When indium replacing one silicon atom 2.3 Å beneath the tetragonal MoSi2(110) surface terminated by molybdenum and silicon is calculated with rev-vdW-DF2 (remark: this method missed its lab check on pure metals), the energy change on replacing one silicon atom with indium drawn from gaseous InH3 less 3/2 H2, the removed atom going to solid silicon is 0.33 eV and the energy of the impurity at this site relative to the same kind of site 4.5 Å deep (negative means more stable here) is 0.12 eV. When substitutional Sc at the Ti site 4.6 Å below the Si/Ti-terminated C54-TiSi2(131) surface (axes a < b < c) is calculated with rev-vdW-DF2 (remark: this method missed its lab check on pure metals), the Sc_Ti defect formation energy with chemical potentials from solid Sc and solid Ti is 0.64 eV. When Ir in place of one Mo atom in the top plane of the stepped Mo(321) surface is calculated with r2SCAN+rVV10 on rescaled rev-vdW-DF2 geometries (remark: the same calculation in rev-vdW-DF2 missed its lab check on pure metals), the Ir_Mo defect formation energy with chemical potentials from solid Ir and solid Mo is -0.78 eV and the energy of the impurity at this site relative to the same kind of site 4.0 Å deep (negative means more stable here) is -1.01 eV. We ran rev-vdW-DF2 on Ti substituting for one N atom 2.1 Å below the (100) surface of TiN (Ti relaxes off the site) (remark: this method missed its lab check on pure metals; metastable, as a structure with a displaced host atom lies over 1 eV lower) and found that its Ti-for-N substitution energy vs. solid Ti (Ti source) and NH3(g) less 3/2 H2 (N sink) is 9.02 eV.